## CsRbPtI₆ (F4̄3m, No. 216)
DFT-PBEsol results
remark: doubtful: the gap is so narrow that the bands may be inverted
hole mass (harmonic mean over directions): 0.742 m_e